First-principles data

According to r2SCAN, ZrN [No. 225] (uniaxial tension along [100] superimposed on a constant hydrostatic pressure of 8 GPa, other stress components relaxed, stress and strain relative to the hydrostatic state) has a d(Zr–N) of the most stretched bond at tensile strain ε = 0% of 2.271 angstrom, a d(Zr–N) of the most stretched bond at tensile strain ε = 1% of 2.294 angstrom, a d(Zr–N) of the most stretched bond at tensile strain ε = 2.5% of 2.328 angstrom, a d(Zr–N) of the most stretched bond at tensile strain ε = 5% of 2.385 angstrom and a d(Zr–N) of the most stretched bond at tensile strain ε = 7.5% of 2.442 angstrom.